Simulation summary

Formula; Symmetry; System; Method; Result
Cr2PdTe6; P-31m; -; HSE; largest spin moment on one atom 3.159 μB
Cu2NiO2; No. 15; spiral magnetic structure, 90° turn angle; GGA-PBEsol; "largest spin moment on one atom 1.286 μB; energy relative to the parallel start 18.00 meV per Ni atom"
C8H5NiS5; No. 4; pressurized to 1.5 GPa; rVV10; largest spin moment on one atom 0.381 μB
stannite Ag2CoS4Sn; -; -; MS-PBEl; largest spin moment on one atom 2.392 μB
F6FeGaRb; No. 149; sheared by +1.2% between the [0001] and [1-100] axes; PBEsol+SOC; "largest spin moment on one atom 3.648 μB; largest orbital moment on one atom, in size 0.023 μB"
MnTiF6 (manganese hexafluorotitanate); No. 2; -2% equibiaxial strain in (010); HSE; largest spin moment on one atom 4.415 μB
BaCuSnF6; C2; -; PBEsol+U; largest spin moment on one atom 0.773 μB
CuO8P2Zn2; No. 2; -3.6% equibiaxial strain in (100); PBEsol+U; largest spin moment on one atom 0.705 μB
Cr3O8Zn3; No. 166; ↑↑↓; HSE; largest spin moment on one atom 2.826 μB
BaIrO6Ta; No. 149; -; r²SCAN; largest spin moment on one atom 1.191 μB
RbKNaCuF6; F-43m; -; SOGGA; largest spin moment on one atom 1.076 μB
MnTi2Se4; C2/m; spins parallel; LDA (VWN); largest spin moment on one atom 3.413 μB